HSEsol run on SrTa₂Si₄O₁₄ (space group Amm2, no. 38) finished: formation energy = -3.1 eV per atom